DFT results

Q: What does r²SCAN+U give for iron borate (P2_1/c)?
A: The net magnetic moment μ is 0.00 Bohr magnetons per atom.